First-principles data

Eu2H3Br (P-3m1) / r2SCAN meta-GGA / modulus of the bromine nuclear quadrupole coupling e²Qq/h 25.8 MHz / highest Br NQR frequency 12.9 MHz
RbBiP4O12 (C2/c) / r2SCAN meta-GGA / modulus of the bismuth nuclear quadrupole coupling e²Qq/h 58.5 MHz / highest Bi NQR frequency 9.48 MHz